Task: estimate the HSE06 result for silicon substituting for indium together with added hydrogen near the amorphous HfO2/amorphous In2O3 interface (3.1 Å into the amorphous In2O3 from interface 1) (remark: one site in one model).
Answer: net spin magnetic moment in charge state +2 0.00 μB

Task: estimate the HSE06 result for O vacancy in the vicinity of the a-InGaZn4O7/a-HfO2 interface (5.5 Å into the amorphous InGaZn4O7 from interface 1, at a site bonded to 1 In + 3 Zn) (remark: one site in one model).
Answer: net spin magnetic moment in charge state +1 1 μB, shortest Zn-In distance across the vacancy in charge state +1 3.37 angstrom and max. Hirshfeld spin per atom (In, q = +1) 0.28 μB

Task: estimate the HSE06 result for Zn substituting for In, with extra H, close to the interface of amorphous Al2O3 with bixbyite-type In2O3(001) (3.9 Å into the bixbyite In2O3 from interface 1) (remark: one site in one model).
Answer: net spin magnetic moment in charge state 0 0.00 μB

Q: What does HSE06 give for a Si vacancy near the Si4O5N2/Si(001) interface (3.3 Å into the Si from interface 2, at a site bonded to 4 Si) (remark: one site in one model)?
A: The net spin magnetic moment in charge state -2 is 0.00 μB and the shortest Si-Si distance across the vacancy in charge state -2 is 2.54 angstrom.

Task: estimate the HSE06 result for silicon dangling bond with two Si neighbors and one O neighbor, near the interface between Si(001) and Al2O3 (0.6 Å into the Si from interface 1, the upper (001) face of Si against Al2O3) (remark: one site in one model).
Answer: net spin magnetic moment in charge state -1 0.00 μB, closest-neighbor bond length of the Si atom, to O, charge state -1 1.81 angstrom and intrinsic atomic orbital (IAO) partial charge of Si in charge state -1 0.21 e

Task: estimate the HSE06 result for an O vacancy near the interface of HfO2 on Ge(001) (5.8 Å into the amorphous HfO2 from interface 2, the lower (001) face of Ge against HfO2, at a site bonded to 4 Hf) (remark: one site in one model).
Answer: net spin magnetic moment in charge state +2 0.00 μB and shortest Hf-Hf distance across the vacancy in charge state +2 3.36 angstrom

Task: estimate the HSE06 result for a vacant O site near the interface of (001)-oriented monoclinic HfO2 on amorphous SiO2 (2.5 Å into the monoclinic HfO2 from interface 1, at a site bonded to 4 Hf) (remark: one site in one model).
Answer: net spin magnetic moment in charge state 0 0.00 μB and shortest Hf-Hf distance across the vacancy in charge state 0 3.30 angstrom

Q: What does r2SCAN+rVV10 give for a free-standing 1H-MoS2 monolayer with one top-face S monovacancy and a single Ar atom on the sheet (in its physisorption well on the upper side)?
A: The net spin magnetisation is 0.00 μB.

Task: estimate the HSE06 result for an O vacancy near the interface of GeO2 on Ge(001) (3.5 Å into the amorphous GeO2 from interface 2, at a site bonded to 2 Ge) (remark: one site in one model).
Answer: net spin magnetic moment in charge state +2 0.00 μB and shortest Ge-Ge distance across the vacancy in charge state +2 6.30 angstrom

Task: estimate the HSE06 result for O vacancy in the vicinity of the a-In3GaZn2O8/a-Al2O3 interface (4.2 Å into the amorphous Al2O3 from interface 1, at a site bonded to 3 Al) (remark: one site in one model).
Answer: net spin magnetic moment in charge state +1 1 μB, shortest Al-Al distance across the vacancy in charge state +1 2.94 angstrom and max. Hirshfeld spin per atom (Al, q = +1) 0.20 μB

Task: estimate the HSE06 result for H_i near the SiO2/4H-SiC(1-100) interface (0.1 Å into the 4H-SiC from interface 1, bonded to 1 O at charge +1, bonded to 1 O at charge -1) (remark: one site in one model; its depth differs with its charge).
Answer: net spin magnetic moment in charge state +1 0.00 μB, closest-neighbor bond length of the H atom, to O, charge state +1 1.042 angstrom and intrinsic atomic orbital (IAO) partial charge of H in charge state +1 0.40 e

Task: estimate the HSE06 result for a regular As-As bond near the interface of Al2O3 on As-terminated In0.5Ga0.5As(001) (1.2 Å into the In0.5Ga0.5As from interface 2, the lower As-terminated (001) face of In0.5Ga0.5As against Al2O3, at a site bonded to 1 Al + 1 As + 1 Ga + 1 In) (remark: one site in one model).
Answer: net spin magnetic moment in charge state +1 1 μB, shortest As-As distance across the vacancy in charge state +1 4.87 angstrom and max. Hirshfeld spin per atom (As, q = +1) 0.71 μB

Q: What does HSE06 give for interstitial H near the interface of SiO2 on Si(001) under 1.5% biaxial tension (8.2 Å into the Si from interface 1, bonded to 2 Si at charge +1, bonded to 1 Si at charge -1) (remark: one site in one model)?
A: The net spin magnetic moment in charge state -1 is 0.00 μB, the closest-neighbor bond length of the H atom, to Si, charge state -1 is 1.676 angstrom and the intrinsic atomic orbital (IAO) partial charge of H in charge state -1 is -0.23 e.

Q: What does HSE06 give for the C_Se–V_Se complex with the vacancy across the layer in free-standing monolayer 2H-WSe2 (remark: such sites, shapes and spins missed their lab check)?
A: The total spin magnetization for charge state +1 is 1 μB, the C–W bond length to the nearest neighbor (q = +1) is 1.94 angstrom, the Bader charge of the C atom in charge state +1 is -1.40 e, the total spin magnetization for charge state 0 is 0.0 μB, the C–W bond length to the nearest neighbor (q = 0) is 1.97 angstrom and the Bader charge of the C atom in charge state 0 is -1.37 e.

Q: What does HSE06 give for Cl-decorated O vacancy near the interface of amorphous SiO2 on amorphous InGaZnO4 (1.6 Å into the amorphous SiO2 from interface 1) (remark: one site in one model)?
A: The net spin magnetic moment in charge state +1 is 0.00 μB, the closest-neighbor bond length of the Cl atom, to Si, charge state +1 is 2.044 angstrom and the intrinsic atomic orbital (IAO) partial charge of Cl in charge state +1 is -0.27 e.

Q: What does HSE06 give for an adatom of Ti on free-standing monolayer 1T-PtS2 (remark: the same atoms are lower as another defect; such sites, shapes and spins missed their lab check)?
A: The total spin magnetization for charge state +2 is 2 μB, the Ti–S bond length to the nearest neighbor (q = +2) is 2.47 angstrom, the vertical height of Ti above the outermost atomic layer of the monolayer, charge state +2 is 1.48 angstrom, the Bader charge of the Ti atom in charge state +2 is 1.46 e, the Ti–S bond length to the nearest neighbor (q = +1) is 2.16 angstrom and the Bader charge of the Ti atom in charge state +1 is 1.74 e.

Task: estimate the HSE06 result for S-decorated O vacancy near the interface of amorphous Al2O3 on amorphous InGaZnO4 (0.6 Å into the amorphous Al2O3 from interface 1) (remark: one site in one model; the passivant doesn't stay bonded at the defect).
Answer: net spin magnetic moment in charge state +3 1 μB, closest-neighbor bond length of the S atom, to O, charge state +3 1.617 angstrom, intrinsic atomic orbital (IAO) partial charge of S in charge state +3 0.53 e and max. Hirshfeld spin per atom (S, q = +3) 0.62 μB

Task: estimate the r2SCAN+rVV10 result for one Nb atom on free-standing monolayer 1H-MoS2 with two neighbouring empty S columns (at its deepest site) (remark: a lower state that displaces an atom of the sheet isn't counted).
Answer: M_tot 1 μB

Q: What does HSE06 give for Cl on S's site beside a vacancy of S across the layer in free-standing monolayer 2H-WS2 (remark: such sites, shapes and spins missed their lab check)?
A: The total spin magnetization for charge state +1 is 0.0 μB, the Cl–W bond length to the nearest neighbor (q = +1) is 2.43 angstrom, the Bader charge of the Cl atom in charge state +1 is -0.53 e, the total spin magnetization for charge state 0 is 1 μB, the Cl–W bond length to the nearest neighbor (q = 0) is 2.43 angstrom and the Bader charge of the Cl atom in charge state 0 is -0.55 e.

Task: estimate the HSE06+D3(BJ) result for an O dangling bond (backed by two Hf) with F in place of the O near the interface of amorphous HfO2 on monolayer WSe2 (1.1 Å into the amorphous HfO2 from interface 1) (remark: one site in one model).
Answer: net spin magnetic moment in charge state 0 0.00 μB, closest-neighbor bond length of the F atom, to Hf, charge state 0 2.051 angstrom and intrinsic atomic orbital (IAO) partial charge of F in charge state 0 -0.51 e

Q: What does HSE06 give for a threefold-coordinated Si atom with one dangling bond and three Si neighbours, near the interface between HfSiO4 and Si(001) (0.6 Å into the Si from interface 2, the lower (001) face of Si against HfSiO4) (remark: one site in one model)?
A: The net spin magnetic moment in charge state 0 is 1 μB, the closest-neighbor bond length of the Si atom, to another Si, charge state 0 is 2.327 angstrom, the intrinsic atomic orbital (IAO) partial charge of Si in charge state 0 is -0.04 e and the max. Hirshfeld spin per atom (Si, q = 0) is 0.58 μB.

Q: What does r2SCAN give for an excess Co atom in a SiC:H dielectric with 42% H (charge 0, mean over cells) (remark: the glass is a bond-switching model)?
A: The total spin moment at the transition state (TS) of the hop is 1 μB, the distance from Co to its nearest atom at the transition state of migration is 1.84 angstrom and the glass strain energy at the top of the migration barrier is 1.58 eV.

Q: What does HSE06-D3(BJ) on r2SCAN+rVV10 geometries give for one Se atom on substrate-free graphene with a hexagonal six-vacancy cluster and N_C substitutions at its 6 rim sites (at its deepest site) (remark: the spin state depends on the k-mesh)?
A: The net spin magnetisation is 0.00 μB.

Task: estimate the HSE06 result for an adatom of Si on free-standing monolayer 2H-MoSe2 (remark: the same atoms are lower as another defect; such sites, shapes and spins missed their lab check).
Answer: total spin magnetization for charge state +2 0.0 μB, Si–Se bond length to the nearest neighbor (q = +2) 2.43 angstrom, vertical height of Si above the outermost atomic layer of the monolayer, charge state +2 1.37 angstrom, Bader charge of the Si atom in charge state +2 1.05 e, total spin magnetization for charge state +1 1 μB and Si–Se bond length to the nearest neighbor (q = +1) 2.41 angstrom